DFT results

CsRb$_2$CdF$_5$ [Immm] by DFT (r2SCAN) -> electron effective mass m* 0.50 m_0
Zr$_2$AgAl [I4/mmm] by MACE-MPA-0 (machine-learned potential) -> G$_{VRH}$ 45.26 GPa, polycrystalline Young's modulus (Hill) 119.3 GPa, elastic tensor component C$_{11}$ 149.7 GPa, elastic tensor component C$_{12}$ 71.94 GPa, elastic tensor component C$_{13}$ 95.38 GPa, elastic tensor component C$_{33}$ 166.3 GPa
Y2AsSb [P63/mmc], (11-20) surface, 6.2 Å film by HSEsol (remark: doubtful: this k-mesh is coarse for a metal) -> ionization energy 4.28 eV
K3VO8 [I-42m], Ti substituting for V, 1 in 4 by PBEsol+U -> total magnetic moment per cell 0.997 Bohr magnetons, largest single-site spin moment (m$_{max}$) 0.128 Bohr magnetons
orthorhombic LaTiO$_3$ [Pnma], H-on-O substitution (4-fold site), 1 out of 24 by hybrid DFT (HSE06) (remark: doubtful: this method may have relaxed the cell to another structure than the given one) -> substitution energy E$_{sub}$ 5.12 eV
La$_6$As$_2$SeS$_3$ [C2/m], neutral La monovacancy (next to 2 As, 3 S and 1 Se), 36-atom supercell, referenced to the pure elements by hybrid DFT (HSE06) (remark: doubtful: it includes the strain energy of another functional's geometry) -> formation energy E$_f$ 3.12 eV
Pb5SnS5Se [Pm], neutral S vacancy (site 3 of 5), 24-atom cell by DFT (r2SCAN) -> mean outward relaxation of the nearest neighbours around the defect -0.091 Å, maximum host-atom displacement Δr$_{max}$ 0.299 Å
In$_2$TiO$_3$(100) surface [Pnma], 6.0 Å thick film by DFT (r2SCAN) -> ionization energy 4.69 eV